Calculated properties

| formula | symmetry | system | method | remark | result |
|---|---|---|---|---|---|
| RhSbO4 | I41md | (100) surface, 9.8 Å film | DFT (PBEsol) | - | density of states within about 0.2 eV of the Fermi level 0.490 states/eV per atom |
| Sn2Mg(100) slab | C2/m | film thickness 9.5 Å | DFT (PBEsol) | - | density of states within about 0.2 eV of the Fermi level 0.474 states/eV per atom |
| GdNiAl | P-62m | (10-10) surface, 11.8 Å film | r2SCAN meta-GGA | - | density of states within about 0.2 eV of the Fermi level 0.696 states/eV per atom; spin polarisation near the Fermi level 19.63 %; largest spin moment on one atom 7.275 μB |
| PtIr | R-3m | - | DFT (PBEsol) | - | density of states within about 0.2 eV of the Fermi level 1.247 states/eV per atom; mean Fermi velocity 4.627 10⁵ m/s |
| PtRh(110) slab | I41/amd | film thickness 9.5 Å | WC | - | density of states within about 0.2 eV of the Fermi level 1.747 states/eV per atom |
| InNiPtHf(110) slab | F-43m | film thickness 6.8 Å | r2SCAN meta-GGA | - | density of states within about 0.2 eV of the Fermi level 0.524 states/eV per atom |
| Al2NiPd6(001) slab | Fmmm | film thickness 12.0 Å | SOGGA | - | density of states within about 0.2 eV of the Fermi level 0.683 states/eV per atom |
| CoMn5(100) slab | Cmmm | film thickness 3.5 Å | HSE06 hybrid DFT | - | density of states within about 0.2 eV of the Fermi level 0.300 states/eV per atom; spin polarisation near the Fermi level -2.60 %; largest spin moment on one atom 4.080 μB |
| MnCo2 | Cmcm | (001) surface, 3.9 Å film | vdW-DF2 | - | density of states within about 0.2 eV of the Fermi level 1.551 states/eV per atom; spin polarisation near the Fermi level 4.98 %; largest spin moment on one atom 1.002 μB |
| PdMgSrSi2(100) slab | I-4m2 | film thickness 8.5 Å | r2SCAN+rVV10 | doubtful | density of states within about 0.2 eV of the Fermi level 0.432 states/eV per atom |
| Y2Sb(100) slab | I4/mmm | film thickness 6.6 Å | DFT (PBEsol) | - | density of states within about 0.2 eV of the Fermi level 1.295 states/eV per atom |
| Ta2ReS5Se | Cm | sheet, 1 layer | rev-vdW-DF2 | - | density of states within about 0.2 eV of the Fermi level 0.437 states/eV per atom |
| PtSc6Se2(10-10) slab | P-62m | film thickness 6.5 Å | r2SCAN meta-GGA | - | density of states within about 0.2 eV of the Fermi level 1.212 states/eV per atom |
| Al5Rh4Ir(101) slab | P4/mmm | film thickness 11.7 Å | r2SCAN+D3(BJ)+SOC | - | density of states within about 0.2 eV of the Fermi level 0.397 states/eV per atom |
| Sc5Al3 | P4/mmm | (110) surface, 6.6 Å film | DFT (PBEsol) | - | density of states within about 0.2 eV of the Fermi level 1.294 states/eV per atom |
| SnNi2Te2 | P63/mmc | two-dimensional structure, thickness of 3 layers | r2SCAN+D3(BJ) | - | density of states within about 0.2 eV of the Fermi level 0.589 states/eV per atom |